Within rev-vdW-DF2, monoclinic PbCdS<sub>2</sub> [Cm] is found to have a formation energy of -0.5 eV per atom.